DFT results

Formula & Symmetry & System & Functional & Remark & Result \\
\hline
LaMg$_{2}$ZnP$_{3}$ & P6$_{3}$/mmc & (10$\bar{1}$2) facet, terminated by a half layer of P, with Mg beneath, from the bulk band edges & DFT (r2SCAN) & - & IP 4.72 eV \\
Hg2GeO4 & Fddd & (010) surface, ending in 2 O over Hg & DFT (r2SCAN) & - & specific surface energy 0.36 J/m2 \\
Mg$_{2}$Ge$_{3}$O$_{8}$ & C2/m & Cl$_\text{O}$ defect, 4i site at (0.39, 0, 0.6), under the growth conditions most favorable for the defect & r2SCAN with HSE06 band edges & further charges may be stable & defect formation energy at the valence band maximum (q = +1) -1.35 eV; defect formation energy at the valence band maximum (q = -1) 8.93 eV \\
wurtzite zinc(II) oxide & - & nearest-neighbor Cu$_\text{Zn}$–S$_\text{O}$ pair & hybrid DFT (HSE06) & Cu_Zn–S_O can rearrange into a lower defect & binding energy of the complex for Fermi energy at mid-gap (energy released on pairing) 0.23 eV; binding energy of the complex for Fermi energy at the conduction band edge (energy released on pairing) 0.23 eV; binding energy of the complex for neutral pair from neutral constituents (energy released on pairing) 0.23 eV \\
AgInSeS & Cc & Se$_\text{S}$ defect, in the growth limit that most favours this defect & r2SCAN+rVV10 with HSE06 band edges & - & defect formation energy at the valence band maximum (q = 0) 0.00 eV \\
Rb$_{3}$AuGe$_{4}$ & Pmmn & As$_\text{Ge}$ defect, crystallographic site 4f, (x, y, z) = (0.55, 0.25, 0.56) & DD-RSH-CAM & further charges may be stable & donor level (0/+) above E$_{v}$ 1.46 eV; donor ionization energy (0/+) 0.06 eV \\
wurtzite gallium(III) nitride & P6$_{3}$mc & vacancy-assisted diffusion of substitutional Mg on Ga sites, -4 charge state & hybrid DFT (HSE06) & The guest and the vacancy have formal charges of one sign, so they may repel, and be kept together only by the definition & energy barrier for migration within the (0 0 1) plane 2.29 eV; maximum saddle-point energy of jumps in which the solute moves 1.90 eV \\
diamond-cubic germanium & Fd$\bar{3}$m & nearest-neighbor C$_\text{Ge}$–Va$_\text{Ge}$ pair & hybrid DFT (HSE06) & - & acceptor ionization energy (-/0) 0.19 eV; acceptor level (-/0) below E$_{c}$ 0.56 eV; double acceptor level (2-/-) above E$_{v}$ 0.41 eV; double acceptor level (2-/-) below E$_{c}$ 0.34 eV; triple acceptor level (3-/2-) above E$_{v}$ 0.61 eV; triple acceptor level (3-/2-) below E$_{c}$ 0.14 eV \\
wittichenite BiCu$_{3}$S$_{3}$ & - & N$_\text{S}$ defect, 4a (0.1, 0.83, 0.06) & hybrid DFT (HSE06) & - & acceptor ionization energy (-/0) 0.56 eV; acceptor level (-/0) below E$_{c}$ 1.15 eV \\
alpha-aluminium oxide & - & nearest-neighbor Ca$_\text{Al}$–Ga$_\text{Al}$ pair & PBE0 & some electrons of Ca_Al–Ga_Al(-3) may be the host's own; some electrons of Ga_Al(-2) may be the host's own & binding energy of the complex for (Ca$_\text{Al}$–Ga$_\text{Al}$)$^{3-}$ from Ca$_\text{Al}^{-}$ + Ga$_\text{Al}^{2-}$ (energy released on pairing) -0.56 eV \\
MoTe$_{0.273}$Se$_{1.727}$ & R3m & randomly substituted solid solution & hybrid DFT (HSE06) & - & calculated band gap 1.40 eV \\
SrZr$_{4}$(PO$_{4}$)$_{6}$ & R$\bar{3}$ & Li$_\text{Sr}$ defect & r2SCAN with HSE06 band edges & further charges may be stable & PL band width W(300 K) for electron capture by the 0 state 0.88 eV \\